Computed values

Within r2SCAN, WNiB(001) surface in No. 62 (NM calculation) is found to have a work function of 4.96 eV.
Within r2SCAN+U, Cs7Co7O16 in No. 215 is found to have a volume of 20.2 Å³/atom.
Within r2SCAN, CoN2 in Pa-3 is found to have a volume of 7.7 Å³/atom.
Within r2SCAN+U, Ba2NiSeO6 in R-3m is found to have a shear modulus of 62 GPa and a Young's modulus of 158 GPa.